We ran DD-PBE0 on HSE06 geometries on C on O's site in MgO (Fm-3m) (charge +3, spin 1/2, about Cs symmetry, nucleus: O with 6 Mg at 2.07 to 2.15 Å, 2.48 Å from the atom with the most spin) (remark: this charge is never the stable one) and found that its isotropic ¹⁷O hyperfine coupling a is -28.1 MHz, its axial ¹⁷O hyperfine coupling b (A∥ = a + 2b) is -9.10 MHz, its quadrupole coupling eQVzz/h of ¹⁷O is 0.82 MHz and its net spin on the atom (in its Voronoi cell) is 0.053 electrons.
When cubic Pt (Fm-3m) (pure shear stress on the (111) plane in the [-1-12] direction) is calculated with RPBE (remark: sensitive to the electronic smearing; past the first instability in r2SCAN), the true shear stress (at 21% shear strain) is 3.99 GPa.
We ran rev-vdW-DF2 on the elementary step OSiO* → SiO* + O* on the Al-terminated (110) surface of γ-TiAl and found that its Si-O distance in the transition state (breaking bond) is 2.41 Å, its magnitude of the transition state's imaginary frequency (rigid slab) is 143 cm-1, its net Bader charge on the adsorbate in the transition state is -3.15 e and its zero-point correction to the forward barrier is -0.02 eV.
When the perovskite phase of LaScO3 (monodomain epitaxial (111) film, misfit strain +2%, P21/c symmetry, a ≤ b ≤ c in pseudocubic notation, at 0 K and constant strain) is calculated with LDA (remark: not checked against measurements), the permittivity between fields of ±1 MV/cm (normal to the film) is 31.2, the polarization induced by 1 MV/cm (normal to the film) is 2.67 μC/cm² and the energy density stored at 1 MV/cm (normal to the film) is 1.33 J/cm³.
When the Br–Au pair (neutral atoms, isolated) (lowest electronic state found, head-on collision, vs. center-of-mass energy) is calculated with scalar-relativistic CCSD(T) (remark: not checked against measurements; less sure, as one determinant describes the pair poorly), the distance of closest approach (at 1000 eV) is 0.699 Å and the distance of closest approach (at 3000 eV) is 0.513 Å.
We ran PBE0-D3(BJ)//ωB97X-D3(BJ) on gaseous SnCl2I (name: dichloroiodotin) (remark: not checked against measurements; probably a little low, as the bonds to iodine come out too short) and found that its vertical electron affinity is 3.18 eV and its anion vertical detachment energy is 4.20 eV.
We ran r2SCAN + T-matrix and Boltzmann transport on Zn on Al's site in wurtzite AlN (P63mc) (charge -1, no free-carrier scattering, 1e20 defects/cm³) (remark: this method missed its lab check on dopants that give free carriers) and found that its mean phonon-defect scattering rate from the mass change alone (2 THz) is 0.26 ns⁻¹, its mean phonon-defect scattering rate from the mass change alone (3 THz) is 1.7 ns⁻¹, its mean phonon-defect scattering rate from the mass change alone (4 THz) is 7.8 ns⁻¹, its mean phonon-defect scattering rate from the mass change alone (6 THz) is 120 ns⁻¹, its mean phonon-defect scattering rate from the mass change alone (8 THz) is 58 ns⁻¹ and its mean phonon-defect scattering rate from the mass change alone (12 THz) is 50 ns⁻¹.
When the reaction H2S(g) → S(surface) + H2(g) on S/Cu(111) with 13.7 S atoms nm⁻² adsorbed on the originally clean surface (cell area 0.66 nm²) is calculated with rev-vdW-DF2//r2SCAN+rVV10 (remark: r2SCAN+rVV10 missed its lab check; a rebuilt layer, which a real surface needn't reach), the mean reaction energy (from zero up to this coverage) is -0.72 eV.
When the etch step Cl2(g) → Cl (on a further Si) + Cl (on its neighbour Si), with the surface's Si-Si and Si-Si and Si-H parted (the first reaction of Cl2 near the Si-Si back bond of (*Si)3SiH) on Si(111) with one H bonded to every outermost Si atom (cell area 1.15 nm²) is calculated with HSE06-D3(BJ)//r2SCAN+rVV10 (remark: not checked against measurements), the adsorption energy before reaction (negative if bound) is -0.24 eV and the reaction energy (from the separated reactants to the product) is -1.01 eV.
We ran PBE0-D3(BJ) on the gas-phase reaction Rh(EtCp)(C2H4)2 + H2 → RhH(C2H4)2 + EtCpH (remark: not checked against measurements) and found that its reaction enthalpy at 298 K is 164.8 kJ/mol and its reaction entropy at 298 K and 1 bar is 83 J/(mol K).
When an O atom (in CO2; bonded to C) of reacted CO2 (turned into C2H3O2 (with CH3 from the slab, on Si)) on amorphous SiO2 with 4.1 Si-CH3 groups/nm² (at a coverage of 0.69/nm²) is calculated with PBEsol ΔSCF on r2SCAN+rVV10 geometries (remark: not checked against measurements; one small patch, and a learned potential made the glass; other products may be lower), the core-level O 1s binding-energy shift (relative to O bonded to C in gaseous CO2) is -4.48 eV.
When the gas-phase reaction TiCl3(OCH2CF3) → TiCl3 + OCH2CF3 is calculated with a collision-limit estimate on PBE0-D3(BJ) (remark: not checked against measurements), the log10 of an upper bound on the high-pressure rate constant in s⁻¹ (200 °C) is -21.8, the log10 of an upper bound on the high-pressure rate constant in s⁻¹ (300 °C) is -14.7 and the log10 of an upper bound on the high-pressure rate constant in s⁻¹ (400 °C) is -9.7.
When the CCCHCHCHCH ring adsorbed on Ru(10-15) is calculated with RPBE//rev-vdW-DF2 (remark: the same calculation in rev-vdW-DF2 missed its lab check), the formation energy (against CH4(g) and H2(g)) is 7.18 eV.
We ran PBEsol + defect scattering theory on an Al_i center in cubic IrAl intermetallic (Pm-3m) (remark: not checked against measurements; a host atom left its site as it relaxed; spin-orbit coupling would change it; another form may be the real one) and found that its residual resistivity in the dilute limit is 26.9 μΩ cm per at.%.
When the reaction Ti(HBr)(NH)Br2* → Ti(NH)Br2* + HBr* on N/Ti-terminated TiN(100) is calculated with optB88-vdW//rev-vdW-DF2 (remark: the same calculation in rev-vdW-DF2 missed its lab check; freeing the products takes more than this barrier; a reactant or product has no intact minimum), the activation barrier from the adsorbed reactant is 0.06 eV.
We ran DD-r2SCAN on a Pt_Si center in 4H-SiC (hexagonal Si site, spin moment 2 μB in charge state 0 and 3 μB in charge state -1) (remark: the spin is unsure; such values missed their lab check) and found that its emission width at 0 K (electron capture at charge 0) is 0.37 eV and its emission width at 0 K (hole capture at charge -1) is 0.34 eV.
We ran r2SCAN+rVV10 on r2SCAN geometries on cleavage along a (111) plane doped with Cu at Ag sites in cubic Ag (Fm-3m) (copper sheet concentration 3.42/nm², equivalent to 1 in every 4 primitive planar cells, neutral supercell, split at an interlayer distance of 2.37 Å) (remark: the same calculation in r2SCAN missed its lab check) and found that its change in the relaxed work of separation per Cu atom (its segregation energy from the crystal to the new surface, negative if it embrittles) is 0.14 eV and its relative change in the relaxed work of separation (from the pure crystal's) is 3.3 %.
When the gas-phase dissociative electron attachment e⁻ + NiPr2 → (CH3)2CHNC(CH3)2 + H⁻ (parent molecule: diisopropylaminyl radical) is calculated with B2GP-PLYP-D3(BJ)//ωB97X-D3(BJ) (remark: not checked against measurements), the thermochemical threshold energy at 0 K is 0.62 eV.
We ran harmonic transition-state theory on optB88-vdW//rev-vdW-DF2 on the H-transfer step from adsorbed CCOH to the Ir(211) surface, CCOH* → CCO* + H* (remark: the same calculation in rev-vdW-DF2 missed its lab check on barriers) and found that its log10 of the forward rate constant in s⁻¹ (200 °C) is 3.0, its log10 of the forward rate constant in s⁻¹ (300 °C) is 4.8, its log10 of the forward rate constant in s⁻¹ (400 °C) is 6.0 and its log10 of the backward rate constant in s⁻¹ (300 °C, per site at unit coverages) is 1.9.
We ran RPBE//rev-vdW-DF2 on the dissociation of adsorbed Mo(NH)I into adsorbed Mo(NH) and I on Mo/N-terminated β-Mo2N(001) (remark: this method puts whole depositions too far uphill; the program warned about an electronic state) and found that its reaction energy (each species adsorbed separately) is 0.46 eV.
We ran r2SCAN on tetragonal WSi2 (tungsten silicide) (I4/mmm) (C11b structure, (110)[1-11] shear, all other stress components relaxed) and found that its volume change (at 21% shear strain) is 2.7 %, its volume change (at 24.5% shear strain) is 3.6 % and its volume change (at 28% shear strain) is 4.5 %.
When a Ga atom (bonded to 4 O; 3.18 Å from the defect) at an O vacancy holding two H (charge 0; as two H on metals; the missing O was bonded to 3 In and 1 Zn; nearest metals Zn at 2.1 Å, In at 2.2 Å, In at 2.3 Å, In at 2.5 Å and Zn at 3.1 Å) in a-InGaZnO (In:Ga:Zn = 4:2:3) is calculated with HSE06 on r2SCAN geometries (remark: such values missed their lab check; a learned potential made the glass; the sign means little, as η is near 1), the quadrupole coupling C_Q of ⁷¹Ga is -16.2 MHz.
When the reaction Ni(CH2CHCH2)(Cp)* → Ni(Cp)* + CH2CHCH2* on Ni(111) is calculated with rev-vdW-DF2 (remark: this method missed its lab check; the path may rise further; only an estimate, as no saddle converged), the activation barrier from the adsorbed reactant is 0.65 eV and the energy of the transition state relative to the gas-phase reactant is -0.43 eV.
When the reaction Si(SiH3)(g) + e⁻ → Si⁻(g) + SiH3(g) is calculated with ωB97M-V//ωB97X-D3(BJ) (remark: not checked against measurements), the thermochemical threshold energy at 0 K is 1.26 eV.
We ran HSE06 at r2SCAN's lattice on Cl on O's site next to interstitial H in alpha-Al2O3 (R-3c) (charge +2, C1 symmetry, local vibrational mode: the 3rd highest of 3, a bend or wag of H across its bond to O) and found that its harmonic wavenumber is 971 cm-1.
When an As_O center in monoclinic HfO2 (P2_1/c) (net defect charge -1, arsenic shifted from the triply coordinated oxygen position on relaxation) is calculated with r2SCAN, the displacement of As from the lattice site is 0.89 Å.
We ran RPBE ΔSCF on r2SCAN+rVV10 geometries on a Cl atom (bonded to Al, and to Rh of the surface; one of 2 alike) of intact adsorbed AlCl3 on bare Rh(111) slab (at a coverage of 1.01/nm²) (remark: its lab check passed, but had no case like this; at best metastable, as a reacted form is lower) and found that its core-level Cl 2p3/2 binding energy (from the Fermi level, calibrated to one measured line) is 198.54 eV.
We ran HSE06 on an O_i center in wurtzite GaN (P6_3mc) (charge -1, spin 1/2, about Cs symmetry, nucleus: N with 4 Ga at 1.91 to 2.00 Å, 2.55 Å from the atom with the most spin) (remark: this charge is never the stable one) and found that its principal ¹⁴N hyperfine value (smallest in size) is 21.6 MHz, its principal ¹⁴N hyperfine value (middle in size) is 21.8 MHz, its principal ¹⁴N hyperfine value (largest in size) is 35.9 MHz and its core-polarization part of the isotropic ¹⁴N hyperfine coupling is -4.43 MHz.
We ran HSE06-D3//r2SCAN+rVV10 on Si(nPr)Cl3 adsorbed on bare Cu2O(111) (coverage 0.81 per nm², reacted: split into SiC3H7Cl2 (on Cu and O) and Cl (on Cu), 1 Si-Cl bond opened) (remark: not checked against measurements; other products may be lower) and found that its reactive adsorption energy from the gas (negative if exothermic) is -3.03 eV.
When the reaction GeH3* + H* → GeH2* + H2(g) (elimination from an adsorbed fragment; the group's H leaves with the other site's H) at the two atoms of one dimer (Ge-GeH3 and Ge-H) on otherwise H-covered Ge(001)-2×1 (2.56 nm² cell) is calculated with r2SCAN+rVV10 (remark: not checked against measurements; the path's product lies well above the lowest), the reaction energy (to the separated products) is 1.72 eV, the reaction energy (to the adsorbed products, before desorption) is 1.69 eV and the desorption energy of the gaseous product is 0.03 eV.
When the gas-phase dissociative ionization e⁻ + Sn(NMe2)3 → Sn(NMe2)2 + NMe2⁺ + 2 e⁻ is calculated with ωB97M-V//ωB97X-D3(BJ) (remark: not checked against measurements; a ground state's spin is unsure; the ion is taken intact, though it has a lower isomer), the thermochemical threshold energy at 0 K is 9.60 eV.
We ran r2SCAN+rVV10 on the reaction GaI2* + F* + SiI4(g) → GaI3* + SiFI3(g) at a top Ga atom (originally bonded to 3 F and 2 O) on fluorinated β-Ga2O3(010), with 11.6 F per nm² (1.37 nm² cell) (remark: not checked against measurements; a state may be metastable; the surface is metastable, as it has a lower form) and found that its reaction energy of the ligand's uptake is -0.62 eV.